crystal  system  method  remark  energy of the equally strained parent crystal relative to the unstrained bulk monoclinic (P21/c) phase [meV per cation]
freestanding (100)-oriented ZrO2 thin film 6 cation layers thick, cut from the ferroelectric orthorhombic Pca2_1 phase  unpassivated film, in-plane lattice biaxially strained by +1.5%, c is the polar axis  LDA on r2SCAN+rVV10 geometries  not checked against measurements  84.3
free-standing cubic (P-43m) HfO2(111) slab with 5 cation layers  at -6% biaxial strain, bare, held to its symmetry  r2SCAN on r2SCAN+rVV10 geometries  not checked against measurements  338.3
a free-standing (101) film of 5 cation layers cut from tetragonal (P42/nmc) Hf0.5Zr0.5O2  indexed on a 3.6 × 3.6 × 5.2 Å cell, Hf and Zr in alternate planes, at +3% biaxial strain, bare  LDA on r2SCAN+rVV10 geometries  not checked against measurements  154.5